Simulation summary

amorphous oxide with a metal composition of In:Ga:Zn = 5:1:6, In atom (with a share of the trapped electrons; neighbours O at 2.06, 2.13 and 2.15 Å; nearest metal In at 2.73 Å; 2.67 Å from the defect) at interstitial H (charge -1; as a hydroxyl; nearest metals Zn at 2.6 Å, In at 2.7 Å, Ga at 2.8 Å, Zn at 2.8 Å and In at 2.8 Å) by DFT-r2SCAN (remark: a learned potential made the glass; it may ionize in a larger cell; metals trap two of the electrons, and in HSE06 such forms are almost never as stable as charge +1) => defect-induced increase in the s-electron population of the atom's sphere 0.09
amorphous oxide with a metal composition of In:Ga:Zn = 4:1:1, In atom (with a share of the trapped electrons; neighbours O at 2.10, 2.12, 2.21 and 2.25 Å; H at 2.35 Å; nearest metal In at 2.99 Å; 1.93 Å from the defect) at an O vacancy with one H 2.5 Å away (charge -1; as H on metal; the missing O was bonded to 4 In; the metals nearest to the vacant site are In at 1.9 Å, In at 2.0 Å, In at 2.0 Å, In at 2.4 Å and In at 3.7 Å) by DFT-r2SCAN (remark: a learned potential made the glass; the structure isn't a minimum in HSE06; it may ionize in a larger cell; metals trap two of the electrons, and in HSE06 such forms are almost never as stable as charge +1; includes a lasting rearrangement of the glass) => defect-induced increase in the s-electron population of the atom's sphere 0.05
amorphous indium-gallium oxide (3:1 In:Ga), In atom (with a share of the trapped electrons; neighbours O at 2.15, 2.24, 2.29 and 2.29 Å; nearest metal In at 2.88 Å; 2.81 Å from the defect) at interstitial H (charge -1; as a hydroxyl; nearest metals In at 2.5 Å, Ga at 2.7 Å, In at 2.8 Å, In at 2.8 Å and In at 3.1 Å) by DFT-r2SCAN (remark: a learned potential made the glass; metals trap two of the electrons, and in HSE06 such forms are almost never as stable as charge +1) => defect-induced increase in the s-electron population of the atom's sphere 0.13
amorphous oxide with a metal composition of In:Ga:Zn = 2:1:3, Zn atom (with a share of the trapped electrons; neighbours O at 1.95 and 2.01 Å; nearest metal Zn at 2.43 Å; 1.57 Å from the defect) at an O vacancy (charge 0; the missing O was bonded to 1 In, 1 Ga and 2 Zn; nearest metals Zn at 1.6 Å, Zn at 1.6 Å, In at 2.0 Å, Ga at 2.3 Å and Zn at 3.3 Å) by DFT-r2SCAN (remark: a learned potential made the glass) => defect-induced increase in the s-electron population of the atom's sphere 0.15
amorphous indium-zinc oxide (5:1 In:Zn), In atom (with a share of the trapped electrons; neighbours O at 2.14, 2.18, 2.26 and 2.28 Å; nearest metal In at 2.90 Å; 1.95 Å from the defect) at an O vacancy (charge 0; the missing O was bonded to 4 In; nearest metals In at 1.9 Å, In at 1.9 Å, In at 2.3 Å, In at 2.4 Å and In at 3.8 Å) by DFT-r2SCAN (remark: a learned potential made the glass; it may ionize in a larger cell) => defect-induced increase in the s-electron population of the atom's sphere 0.10
amorphous Ga-Zn oxide (Ga:Zn = 1:2), Ga atom (with a share of the trapped electrons; neighbours O at 1.93, 1.96 and 2.01 Å; nearest metal Zn at 2.57 Å; 1.7 Å from the defect) at an O vacancy holding one H (charge -1; as H on metal; the missing O was bonded to 1 Ga and 3 Zn; nearest metals Zn at 1.3 Å, Ga at 1.7 Å, Zn at 2.0 Å, Zn at 2.1 Å and Zn at 3.2 Å) by DFT-r2SCAN (remark: a learned potential made the glass; it may ionize in a larger cell; metals trap two of the electrons, and in HSE06 such forms are almost never as stable as charge +1) => defect-induced increase in the s-electron population of the atom's sphere 0.19
amorphous gallium-zinc oxide (1:1 Ga:Zn), Zn atom (with a share of the trapped electrons; neighbours O at 1.97, 2.11 and 2.30 Å; nearest metal Ga at 2.44 Å; 2.33 Å from the defect) at interstitial H (charge -1; as a hydroxyl; nearest metals Zn at 2.2 Å, Zn at 2.3 Å, Ga at 2.4 Å, Ga at 2.5 Å and Zn at 2.6 Å) by DFT-r2SCAN (remark: a learned potential made the glass; metals trap two of the electrons; includes a lasting rearrangement of the glass) => defect-induced increase in the s-electron population of the atom's sphere 0.09
amorphous oxide with a metal composition of In:Ga:Zn = 1:1:2, In atom (with a share of the trapped electrons; neighbours O at 2.11, 2.14, 2.29 and 2.30 Å; nearest metal Ga at 2.67 Å; 1.62 Å from the defect) at an O vacancy (charge 0; the missing O was bonded to 1 In, 1 Ga and 2 Zn; nearest metals Ga at 1.6 Å, In at 1.6 Å, Zn at 2.7 Å, Zn at 2.9 Å and Ga at 3.1 Å) by DFT-r2SCAN (remark: a learned potential made the glass) => defect-induced increase in the s-electron population of the atom's sphere 0.10
amorphous In-Ga oxide (In:Ga = 1:2), Ga atom (with a share of the trapped electrons; neighbours O at 1.82, 1.96 and 2.01 Å; nearest metal In at 2.64 Å; 1.63 Å from the defect) at an O vacancy (charge 0; the missing O was bonded to 2 In and 1 Ga; nearest metals Ga at 1.6 Å, In at 1.7 Å, In at 2.7 Å, In at 2.9 Å and Ga at 3.4 Å) by DFT-r2SCAN (remark: a learned potential made the glass) => defect-induced increase in the s-electron population of the atom's sphere 0.12
amorphous In2O3, In atom (with a share of the trapped electrons; neighbours O at 2.14, 2.16, 2.19, 2.22 and 2.29 Å; nearest metal In at 2.86 Å; 2.12 Å from the defect) at an O vacancy (charge 0; the missing O was bonded to 4 In; nearest metals In at 1.9 Å, In at 2.1 Å, In at 2.3 Å, In at 2.8 Å and In at 3.9 Å) by DFT-r2SCAN (remark: a learned potential made the glass; the structure isn't a minimum in HSE06; it may ionize in a larger cell) => defect-induced increase in the s-electron population of the atom's sphere 0.05